ZnPd$_8$Si$_2$ (C2/m)
functional: r²SCAN
ε$_2$ at 0.5 eV excluding the intraband (Drude) term: 70
ε$_2$ at 0.75 eV excluding the intraband (Drude) term: 46
ε$_2$ at 1 eV excluding the intraband (Drude) term: 26
ε$_2$ at 1.25 eV excluding the intraband (Drude) term: 20
ε$_2$ at 1.5 eV excluding the intraband (Drude) term: 19
ε$_2$ at 2 eV excluding the intraband (Drude) term: 16

Ba2Pd4PtBi3 (P-4m2)
functional: r2SCAN+rVV10
reflectivity (450 nm): 33 %
reflectivity (550 nm): 49 %
reflectivity (633 nm): 51 %
reflectivity (650 nm): 49 %

ZnAgPd$_2$Sc$_4$ (R-3m)
functional: r²SCAN
CIE L*: 65
CIELAB red-green coordinate a*: 12
b*: 9
C*: 15

InZn$_4$Ag$_3$Ca$_2$ (P-4m2)
functional: r²SCAN
resistivity–mean free path product along the worst axis: 23.1 ×10⁻¹⁶ Ω m²

Ag2GeTe3 (Imm2)
functional: r2SCAN+rVV10
reflectance dip wavelength: 620 nm
reflectivity at the dip: 27 %

Zr$_2$Y$_2$O$_5$Se$_2$ (I4/mmm)
functional: r²SCAN
ratio of bulk to shear moduli (K/G): 2.33
compressional wave velocity: 6.08 km/s
transverse elastic wave velocity v$_t$: 3.18 km/s
average acoustic velocity: 3.55 km/s
Θ$_D$: 408 K
minimum lattice thermal conductivity κ$_{min}$: 1.0 W/mK

Cu$_2$GdPrO$_2$Se$_2$ (P4mm)
functional: HSE
remark: 4f levels left out
theoretical bandgap energy: 2.46 eV

MnAuZn2 (I4/mmm)
functional: r²SCAN
real permittivity ε′ at 633 nm: -6.1
imaginary part of the dielectric function at 633 nm: 13